1. SiF* + * → F* + Si* on Mo(110), with * a surface site: RPBE//rev-vdW-DF2 activation barrier relative to the adsorbed reactant 1.19 eV